Computed values

rhombohedral HgZn$_{3}$S$_{2}$Se$_{2}$ (space group R3m), +1% biaxial strain in the (0001) plane; Stillinger-Weber (force field); strain energy: 1.547 meV per atom; ⟨σ$_{∥}$⟩ (tension positive): 1.115 GPa
orthorhombic carbon ditelluride (space group Pbcn); r2SCAN+D3(BJ) (remark: doubtful); harmonic average of the effective mass of holes over crystal directions: 0.395 m_0
tetragonal Ti$_{4}$Pd$_{4}$Cu$_{4}$Ga$_{2}$AlIn (space group I$\bar{4}$2m); LDA (remark: doubtful: it includes the strain energy of another functional's geometry); ΔH$_{f}$: -0.50 eV/atom
tetragonal VMn$_{2}$Ge (space group P4/mmm), +2.4% biaxial strain in the (100) plane, other dimensions held; AM05; density of electronic states g(E) within roughly 0.2 eV on either side of the Fermi level: 0.790 states/eV per atom; Fermi velocity averaged over the Fermi surface: 2.173 10⁵ m/s; spin polarization near E$_{F}$: -76.80 %; maximum site-projected spin moment: 0.694 μB
AlB2 (space group P6/mmm); HSE06; average volume per atom: 8.4 Å³/atom
trigonal In$_{3}$GaPAs$_{3}$ (space group P3m1), -1.5% biaxial strain in the (0001) plane; MACE-MPA-0+D3(BJ) (machine-learned potential); strain energy: 4.836 meV per atom; ⟨σ$_{∥}$⟩ (tension positive): -1.987 GPa
K2NiF4-type Rb2ZnF4 (space group I4/mmm); HSE06; average volume per atom: 17.2 Å³/atom
Sn4HgSeTe4 (space group I4mm); HSE06; average volume per atom: 30.5 Å³/atom
orthorhombic MoReS$_{4}$ (space group Pmmn); r2SCAN+SOC; calculated band-gap energy: 0.00 eV
orthorhombic CaAu$_{5}$Ga$_{2}$ (space group Immm), on the lattice of CaAu5Si2; HSE06; calculated band-gap energy: 0.00 eV
rhombohedral Hf$_{2}$ZrN$_{2}$ (space group R3m), at 2.5 GPa; r2SCAN-L; reflectance at 589 nm: 50.44 %; index of refraction at 589 nm: 2.773; extinction coefficient κ (λ = 589 nm): 2.854; index of refraction at 193 nm: 2.297; extinction coefficient κ (λ = 193 nm): 1.963
monoclinic Ta$_{2}$TiVC$_{3}$ (space group Cm); LAK; density of electronic states g(E) within roughly 0.2 eV on either side of the Fermi level: 0.418 states/eV per atom